Computed values

Within r²SCAN+U, NiV2O10S2 (space group #2) is found to have a shear modulus of 49 GPa and a Young's modulus of 122 GPa. Th2Ge (space group #140) was studied in r2SCAN meta-GGA, where its shear modulus equals 43 GPa and its Young's modulus equals 111 GPa. Mn4Fe3Al (space group Immm) was studied in r2SCAN meta-GGA, where its shear modulus equals 71 GPa and its Young's modulus equals 175 GPa. Sc2ZnO4 (space group #227) was studied in r²SCAN+rVV10, where its shear modulus equals 80 GPa and its Young's modulus equals 207 GPa. Within r2SCAN meta-GGA, Hf3P (space group P42/n) is found to have a shear modulus of 81 GPa and a Young's modulus of 205 GPa. sudburyite (PdSb) was studied in r2SCAN meta-GGA, where its shear modulus equals 33 GPa and its Young's modulus equals 91 GPa. Sn6CsTe8 (space group #71) was studied in r²SCAN+rVV10, where its shear modulus equals 11 GPa and its Young's modulus equals 30 GPa. Within r²SCAN+rVV10, MgCu2GeSe4 (space group #121) is found to have a shear modulus of 24 GPa and a Young's modulus of 65 GPa. Within DFT (PBEsol), Bi2GaIn (space group #115) is found to have a shear modulus of 17 GPa and a Young's modulus of 44 GPa. Ni3Ge4 (space group #12) was studied in r2SCAN meta-GGA, where its shear modulus equals 54 GPa and its Young's modulus equals 144 GPa. Within r2SCAN meta-GGA, FeCo4Ni4 (space group I4/mmm) is found to have a shear modulus of 83 GPa and a Young's modulus of 222 GPa. Li2PtO2 (space group Immm) was studied in r2SCAN meta-GGA, where its shear modulus equals 48 GPa and its Young's modulus equals 124 GPa.